| formula | symmetry | method | result |
|---|---|---|---|
| Ge4Sr3Zn4 | Immm | r²SCAN | Zn 3d PDOS per atom integrated over occupied states 10; Zn 3d-band center vs. EF (occupied states) -7.84 eV; Ge 4s PDOS per atom integrated over occupied states 1.7; Ge 4s-band center vs. EF (occupied states) -8.62 eV; Ge 4p PDOS per atom integrated over occupied states 3.9; Ge 4p-band center vs. EF (occupied states) -2.53 eV |
| Cu3RhZr4 | R-3m | r²SCAN | Zr 4d PDOS per atom integrated over occupied states 3.1; Zr 4d-band center vs. EF (occupied states) -2.18 eV; Rh 4d PDOS per atom integrated over occupied states 8.3; Rh 4d-band center vs. EF (occupied states) -3.31 eV; Cu 3d PDOS per atom integrated over occupied states 9.6; Cu 3d-band center vs. EF (occupied states) -3.34 eV |
| CuGa4Pd3Y2 | P-4m2 | r²SCAN | Ga 4s PDOS per atom integrated over occupied states 1.2; Ga 4s-band center vs. EF (occupied states) -6.76 eV; Ga 4p PDOS per atom integrated over occupied states 2.3; Ga 4p-band center vs. EF (occupied states) -2.88 eV |
| Br8Cs2Sn3 | C2/m | r²SCAN+rVV10 | Cs 5p PDOS per atom integrated over occupied states 6.0; barycentre of the filled part of the Cs 5p band referenced to the valence band edge Ev -7.61 eV; Sn 5s PDOS per atom integrated over occupied states 1.9; barycentre of the filled part of the Sn 5s band referenced to the valence band edge Ev -4.97 eV; Sn 5p PDOS per atom integrated over occupied states 1.5; Br 4p PDOS per atom integrated over occupied states 5.5 |
| LaMgSn | Pnma | r²SCAN | Sn 5p PDOS per atom integrated over occupied states 3.5; Sn 5p-band center vs. EF (occupied states) -2.24 eV |
| CGa2Ti6 | P-62m | r²SCAN | C 2p PDOS per atom integrated over occupied states 3.5; C 2p-band center vs. EF (occupied states) -3.60 eV |
| Zr3Pd2Al4 | C2/m | r²SCAN | Zr 4d PDOS per atom integrated over occupied states 3.1; Zr 4d-band center vs. EF (occupied states) -2.02 eV; Pd 4d PDOS per atom integrated over occupied states 9.2; Pd 4d-band center vs. EF (occupied states) -3.78 eV; Al 3p PDOS per atom integrated over occupied states 2.3; Al 3p-band center vs. EF (occupied states) -2.79 eV |
| Ca2CuPt3Sb4 | P-4m2 | r²SCAN | Pt 5d PDOS per atom integrated over occupied states 9.2; Pt 5d-band center vs. EF (occupied states) -3.71 eV; Cu 3d PDOS per atom integrated over occupied states 9.8; Cu 3d-band center vs. EF (occupied states) -3.06 eV; Sb 5s PDOS per atom integrated over occupied states 1.7; Sb 5s-band center vs. EF (occupied states) -9.91 eV |